crystal; case; functional; magnetic moment per atom [μB per atom]
MnFe₂PdNi₂; film with its surfaces parallel to the (110) planes, around 7 Å in thickness, indices relative to the ordered structure's axes, outermost Mn exchanged for Co; r²SCAN; 1.82